Calculated properties

Q: What does r2SCAN+rVV10 give for KBeInCl4 in P21/m?
A: The elastic stiffness constant C$_{44}$ is 7.5 GPa, the elastic stiffness constant C$_{55}$ is 9.9 GPa, the elastic stiffness constant C$_{66}$ is 3.1 GPa, the elastic stiffness constant C$_{15}$ is -5.3 GPa, the elastic stiffness constant C$_{25}$ is 0.0 GPa and the elastic stiffness constant C$_{35}$ is 1.2 GPa.

Q: What does r2SCAN+U give for Na$_{3}$Fe$_{2}$(PO$_{4}$)$_{3}$ in C2/c?
A: The elastic stiffness constant C$_{11}$ is 205 GPa, the elastic stiffness constant C$_{12}$ is 78.0 GPa, the elastic stiffness constant C$_{13}$ is 62.3 GPa, the elastic stiffness constant C$_{22}$ is 218 GPa, the elastic stiffness constant C$_{23}$ is 72.8 GPa and the elastic stiffness constant C$_{33}$ is 139 GPa.

Q: What does r2SCAN+U give for Ba$_{5}$Mo$_{2}$O$_{10}$ in Cc?
A: The elastic stiffness constant C$_{44}$ is 28.5 GPa, the elastic stiffness constant C$_{55}$ is 28.2 GPa, the elastic stiffness constant C$_{66}$ is 27.6 GPa, the elastic stiffness constant C$_{15}$ is 9.0 GPa, the elastic stiffness constant C$_{25}$ is -0.1 GPa and the elastic stiffness constant C$_{35}$ is 7.6 GPa.

Q: What does r2SCAN+rVV10 give for InGeAsS in P3m1?
A: The elastic stiffness constant C$_{11}$ is 106 GPa, the elastic stiffness constant C$_{12}$ is 26.5 GPa, the elastic stiffness constant C$_{13}$ is 15.7 GPa, the elastic stiffness constant C$_{33}$ is 27.6 GPa, the elastic stiffness constant C$_{44}$ is 12.3 GPa and the elastic stiffness constant C$_{14}$ is -7.3 GPa.

Q: What does r2SCAN give for Ca$_{3}$CoC$_{4}$ in C2/m?
A: The elastic stiffness constant C$_{44}$ is 47.2 GPa, the elastic stiffness constant C$_{55}$ is 37.5 GPa, the elastic stiffness constant C$_{66}$ is 11.6 GPa, the elastic stiffness constant C$_{15}$ is -49.9 GPa, the elastic stiffness constant C$_{25}$ is 11.4 GPa and the elastic stiffness constant C$_{35}$ is 18.9 GPa.

Q: What does r2SCAN+rVV10 give for NbH10C4OS2Cl3 in P1?
A: The elastic stiffness constant C$_{11}$ is 18.0 GPa, the elastic stiffness constant C$_{12}$ is 8.8 GPa, the elastic stiffness constant C$_{13}$ is 6.3 GPa, the elastic stiffness constant C$_{22}$ is 21.8 GPa, the elastic stiffness constant C$_{23}$ is 4.3 GPa and the elastic stiffness constant C$_{33}$ is 26.3 GPa.

Q: What does r2SCAN+rVV10 give for Ba3Bi2F in Cmcm?
A: The elastic stiffness constant C$_{11}$ is 58.1 GPa, the elastic stiffness constant C$_{12}$ is 30.9 GPa, the elastic stiffness constant C$_{13}$ is 17.6 GPa, the elastic stiffness constant C$_{22}$ is 57.6 GPa, the elastic stiffness constant C$_{23}$ is 17.6 GPa and the elastic stiffness constant C$_{33}$ is 58.6 GPa.

Task: estimate the r2SCAN+U result for Ni$_{3}$PdO$_{6}$ in R3.
Answer: elastic stiffness constant C$_{15}$ 9.3 GPa